formula & system & theory & remark & result \\
\hline
surface-bound CHCHCHCHCH on PtSi (011) in the b < a < c axis setting, Si-terminated & - & rev-vdW-DF2 & - & smallest bond length between C of the adsorbate and Si of the surface 1.84 Å; longest carbon-carbon bond length in the adsorbate 1.42 Å \\
star-C4 adsorbed on Si-terminated Mo3Si(110) & star-C4: three bare carbon atoms around a fourth & rev-vdW-DF2 & the surface itself rearranges & smallest bond length between C of the adsorbate and Si of the surface 1.86 Å; smallest bond length between C of the adsorbate and Mo of the surface 1.99 Å; longest carbon-carbon bond length in the adsorbate 1.52 Å \\